When the band of the O-H stretch of weakly hydrogen-bonded OH bonded to Si (the lower in wavenumber of 2 such; 2 modes per cell) at the reacting site before the step O-H* + MoCl5 → O-MoCl4* + HCl on OH-terminated α-cristobalite SiO2(101) with 4.9 single Si-OH groups per nm² (1.6 nm² cell) is calculated with rev-vdW-DF2 (remark: such values missed their lab check in r2SCAN+rVV10), the harmonic vibrational frequency (intensity-weighted average) is 3539 cm-1.